First-principles data

When TaFe2B4 in Immm is calculated with DFT (r2SCAN), the net moment is 0.00 μB/atom.

We ran DFT (r2SCAN) on YAl3N4 (yttrium aluminum nitride) in Pmc21 and found that its density is 4.01 g/cm³, its energy above competing phases is 43 meV/atom and its cohesive energy is 5.93 eV/atom.